Computed values

Compound	Symmetry	Method	E_form [eV atom⁻¹]
Al₃Ge	P6₃/mmc	r2SCAN meta-GGA	0.17
VSbO4	Pmn21	GGA-PBEsol	-1.94
Sc₆OsBi₂	P-62m	r2SCAN meta-GGA	-0.61
RbTlSb₂Te₄	R-3m	r2SCAN+rVV10	-0.42
Mg₂Pd₅Ga₃	R-3m	GGA-PBEsol	-0.70
EuB₆	Pm-3m	r2SCAN meta-GGA	-0.55
CuZn(CN)₃	Ima2	r2SCAN meta-GGA	0.24
Cs2LiAlCl6	Fm-3m	r2SCAN+rVV10	-2.17
Sc₃CSb	Pm-3m	r2SCAN meta-GGA	-0.90
RbCu3Br4	R32	r2SCAN+rVV10	-0.75
CaMgPb₂	Fm-3m	r2SCAN meta-GGA	-0.36
Ba2Pt	R-3m	r2SCAN meta-GGA	-0.72